{"compound": "YNb2B6", "space_group": "P6/mmm, #191", "method": "MACE-MPA-0 (machine-learned potential)", "G_H [GPa]": 199.8, "VRH Young's modulus [GPa]": 477.1, "elastic constant C11 [GPa]": 508.3, "elastic constant C12 [GPa]": 95.08, "elastic constant C13 [GPa]": 162.8, "elastic constant C33 [GPa]": 484.0}
{"compound": "Ta3Mo", "space_group": "Fm-3m", "method": "r²SCAN", "EPC constant λ": 0.686, "mean free path l_e of conduction electrons at 300 K [nm]": 5.132}
{"compound": "Li2Nb2Se3S", "space_group": "P3m1", "system": "+1.5% uniaxial strain along [11-20]", "method": "PET-OMAD-S+D3(BJ) (machine-learned potential)", "remark": "without LO-TO splitting", "ω_max(Γ) [cm⁻¹]": 408}
{"compound": "RuSF", "space_group": "P3m1, #156", "method": "r2SCAN-L", "density of states within about 0.2 eV of the Fermi energy [states/eV per atom]": 0.643, "⟨v_F⟩ [10⁵ m/s]": 1.397, "spin polarization around the Fermi energy [%]": -43.98, "maximum site-projected spin moment [μ_B]": 0.544}
{"compound": "Hf3MoIr2", "space_group": "Cmmm", "method": "PET-MAD-S 1.6 (machine-learned potential)", "remark": "without LO-TO splitting", "ω_max(Γ) [cm⁻¹]": 205}
{"compound": "Hg2Cd2Se3Te", "space_group": "Pm", "method": "SG4", "remark": "without LO-TO splitting", "ω_max(Γ) [cm⁻¹]": 187}
{"compound": "NbS2F2", "space_group": "P-1, #2", "method": "r2SCAN+D3(BJ)", "remark": "without LO-TO splitting", "ω_max(Γ) [cm⁻¹]": 595}
{"compound": "Mg3Cd2ZnS6", "space_group": "P-4m2, #115", "method": "PBEsol", "electron band mass [m₀]": 0.20}
{"compound": "CaNiC2", "space_group": "Amm2", "method": "vdW-DF-C09", "density of states within about 0.2 eV of the Fermi energy [states/eV per atom]": 0.151, "⟨v_F⟩ [10⁵ m/s]": 1.960}
{"compound": "Al2AsSb", "space_group": "P3m1, #156", "method": "LDA", "polycrystalline transverse sound velocity [km/s]": 2.857, "θ_D from elastic constants [K]": 322.9}
{"compound": "Cu2CdGeS3Se", "space_group": "Cm, #8", "method": "PBEsol", "remark": "doubtful: the gap is so narrow that the bands may be inverted", "hole effective mass (harmonic mean over directions) [m₀]": 0.593}
{"compound": "RbGaC2O6", "space_group": "R-3, #148", "method": "PBEsol", "atomic volume [A^3/atom]": 12.7}